Simulation summary

[r²SCAN] Zn diffusion along the coincidence interface of Cu(111) with Ru(0001), matched at 13:12 surface cells, rotated by 16.1°, Ru strained by -2.7% and -2.7% (remark: this method missed its lab check; an idealized interface): energy of substitutional Zn above the most favourable Zn configuration there = 0.00 eV, energy of the Zn_Cu–V_Cu pair relative to the most stable Zn state there = 0.76 eV, relative stability of the Zn interstitial/interstitialcy (energy above the lowest-energy Zn state there) = 2.01 eV